Calculations on bis(acetylacetonato)dicarbonylruthenium adsorbed on a full inhibitor layer of (dimethylamino)trimethylsilane (bound by SiMe3(NMe2) + H* → SiC3H9* + C2H7N; 2.8 per nm²) on a-SiO2 slab with 4.1 surface OH per nm² (supercell area of 1.45 nm²) with transition-state theory on ωB97M-V//r²SCAN+rVV10 (remark: not checked against measurements; one patch of a glass that a learned potential made; the slab has a lower form; with estimated vibrations) yield a Arrhenius activation energy of molecular desorption (250 °C) of 0.83 eV, a log10 of the rate constant of molecular desorption in s⁻¹ (150 °C) of 8.8, a log10 of the rate constant of molecular desorption in s⁻¹ (250 °C) of 10.7 and a log10 of the rate constant of molecular desorption in s⁻¹ (350 °C) of 12.0.
With transition-state theory on optB88-vdW//r²SCAN+rVV10, we obtain for bis(ethylcyclopentadienyl)ruthenium adsorbed on a full inhibitor layer of trimethoxy(propyl)silane (bound by Si(nPr)(OMe)3 → SiC5H13O2* + CH3O*; 1.7 per nm²) on bare TiN(100) (1.78 nm² cell) (remark: not checked against measurements; its electronic state is in doubt; with estimated vibrations) a Arrhenius activation energy of molecular desorption (250 °C) of 0.74 eV, a log10 of the rate constant of molecular desorption in s⁻¹ (150 °C) of 9.5, a log10 of the rate constant of molecular desorption in s⁻¹ (250 °C) of 11.2 and a log10 of the rate constant of molecular desorption in s⁻¹ (350 °C) of 12.3.
With transition-state theory on r²SCAN+rVV10, we obtain for HfCl4 adsorbed on wurtzite-structure (B4) CoO(0001) with 5.7 bridging OH per nm², standing in for the native oxide of cobalt (supercell area of 1.40 nm²) (remark: not checked against measurements; includes a rearrangement of the surface) a Arrhenius activation energy of molecular desorption (250 °C) of 2.93 eV, a log10 of the prefactor of molecular desorption in s⁻¹ (250 °C) of 17.1, a log10 of the rate constant of molecular desorption in s⁻¹ (150 °C) of -17.9, a log10 of the rate constant of molecular desorption in s⁻¹ (250 °C) of -11.2, a log10 of the rate constant of molecular desorption in s⁻¹ (350 °C) of -6.6 and a log10 of the rate constant of molecular desorption in s⁻¹ (450 °C) of -3.4.
With transition-state theory on optB88-vdW//r²SCAN+rVV10, we obtain for tetraisopropoxohafnium adsorbed on a full inhibitor layer of acetylacetone (enol) (bound by Hacac + NH2* → C5H7O2* + NH3; 3.4 per nm²) on amorphous Si3N4 with surface densities of 4.3 NH2 and 4.3 NH per nm² (supercell area of 1.16 nm²) (remark: not checked against measurements; crowded by its periodic images; one patch of a glass that a learned potential made; the slab has a lower form; with estimated vibrations) a Arrhenius activation energy of molecular desorption (250 °C) of 1.64 eV, a log10 of the rate constant of molecular desorption in s⁻¹ (150 °C) of 3.6, a log10 of the rate constant of molecular desorption in s⁻¹ (250 °C) of 7.4 and a log10 of the rate constant of molecular desorption in s⁻¹ (350 °C) of 9.9.
With transition-state theory on optB88-vdW//r²SCAN+rVV10, we obtain for C6H6 adsorbed on clean ruthenium (0001) surface (supercell area of 1.01 nm²) (remark: not checked against measurements) a Arrhenius activation energy of molecular desorption (250 °C) of 2.13 eV, a log10 of the rate constant of molecular desorption in s⁻¹ (150 °C) of -8.5, a log10 of the rate constant of molecular desorption in s⁻¹ (250 °C) of -3.6, a log10 of the rate constant of molecular desorption in s⁻¹ (350 °C) of -0.4 and a log10 of the rate constant of molecular desorption in s⁻¹ (450 °C) of 2.0.
Calculations on MoO2Cl2 adsorbed on a full inhibitor layer of acetylacetone (enol) (bound by Hacac + OH* → C5H7O2* + H2O; 3.3 per nm²) on amorphous HfO2 with 6.7 OH per nm² (1.19 nm² cell) with transition-state theory on r²SCAN+rVV10 (remark: not checked against measurements; one patch of a glass that a learned potential made; with estimated vibrations) yield a Arrhenius activation energy of molecular desorption (400 °C) of 0.52 eV, a log10 of the prefactor of molecular desorption in s⁻¹ (400 °C) of 16.4, a log10 of the rate constant of molecular desorption in s⁻¹ (250 °C) of 11.4, a log10 of the rate constant of molecular desorption in s⁻¹ (400 °C) of 12.5 and a log10 of the rate constant of molecular desorption in s⁻¹ (550 °C) of 13.2.
Calculations on CF3COOH adsorbed on a-Al2O3 slab with 7.2 surface OH per nm² (supercell area of 1.11 nm²) with transition-state theory on rev-vdW-DF2//r²SCAN+rVV10 (remark: not checked against measurements; one patch of a glass that a learned potential made; the slab has a lower form) yield a Arrhenius activation energy of molecular desorption (250 °C) of 1.21 eV, a log10 of the rate constant of molecular desorption in s⁻¹ (150 °C) of 3.8, a log10 of the rate constant of molecular desorption in s⁻¹ (250 °C) of 6.6, a log10 of the rate constant of molecular desorption in s⁻¹ (350 °C) of 8.5 and a log10 of the rate constant of molecular desorption in s⁻¹ (450 °C) of 9.8.
With transition-state theory on optB88-vdW//r²SCAN+rVV10, we obtain for tetrakis(dimethylamido)hafnium adsorbed on amorphous InGaZnO4 with 6.9 OH per nm² (1.16 nm² cell) (remark: not checked against measurements; a lower, reacted state exists; one patch of a glass that a learned potential made; the slab has a lower form) a Arrhenius activation energy of molecular desorption (250 °C) of 2.73 eV, a log10 of the rate constant of molecular desorption in s⁻¹ (150 °C) of -9.6, a log10 of the rate constant of molecular desorption in s⁻¹ (250 °C) of -3.3, a log10 of the rate constant of molecular desorption in s⁻¹ (350 °C) of 0.9 and a log10 of the rate constant of molecular desorption in s⁻¹ (450 °C) of 3.9.